cubic carbon in Fd-3m, ε_[111] = +2.4%, uniaxial by TPSS => theoretical band gap 4.18 eV [lab value: unstrained C (diamond, Fd-3m): band gap 5.47 eV (300 K)]
orthorhombic WTa2CO2 in Amm2 by HISS+SOC => theoretical band gap 0.00 eV
TlHCl in I4/mmm by HSE06 => theoretical band gap 4.35 eV
rhombohedral MoBr6 in R-3, P = 2 GPa by sX-LDA => theoretical band gap 0.29 eV
monoclinic SnZnCu2O4 in C2/m by HSE06 => theoretical band gap 1.81 eV
triclinic TaAg2AsO6 in P-1 by HISS => theoretical band gap 4.05 eV
hexagonal GaRuY in P-6m2 by PBEsol+DMFT => theoretical band gap 0.00 eV
monoclinic VHfSi2O7 in C2 by TM => theoretical band gap 1.25 eV
NiSbO2 in C2221 by PBEsol+DMFT => theoretical band gap 1.24 eV
CrB-type calcium monosilicide by BEEF-vdW => theoretical band gap 0.00 eV
Ba2SrAu in Amm2 by HSE06 => theoretical band gap 0.00 eV
cubic In4AsBi3 in P-43m by HSE06 => theoretical band gap 0.00 eV
orthorhombic ordered YSb0.2P0.8 in Immm, under +6.75% shear between [010] and [001] by HSE06 => theoretical band gap 0.00 eV
orthorhombic MoNb2Hf in Cmmm by GGA-PBEsol => theoretical band gap 0.00 eV
orthorhombic TiAg2K2Se4 in C222 by DD-r²SCANH+SOC => theoretical band gap 2.63 eV
A15 Nb3Sb by OFR2 => theoretical band gap 0.00 eV [lab value: band gap 0 eV (A15, a metal, no gap)]
SiSe2 in P-3m1 by HSE06+D3(BJ) => theoretical band gap 1.04 eV [lab value: SiSe2 (phase not stated): band gap 2.4 eV]
trigonal MgCa2Se3 in P-3m1 by HSE06 => theoretical band gap 3.18 eV
orthorhombic AuCsO2 in Cmcm by HSE06 => theoretical band gap 3.32 eV
trigonal LaCaNaF6 in P3 by DD-RSH-CAM => theoretical band gap 13.48 eV
trigonal ordered Sc0.5Al0.5N in P3m1, P = 10 GPa by GW (G0W0@HSE06) => theoretical band gap 3.49 eV
hexagonal ZnSrSi in P6_3/mmc by r²SCAN-L => theoretical band gap 0.00 eV
orthorhombic CsBrF2 in Pnnm, +1.5% (010) biaxial strain by r²SCAN => theoretical band gap 3.94 eV
triclinic Hg4Pb2Se3S3 in P1 by evGW0@r²SCAN => theoretical band gap 2.02 eV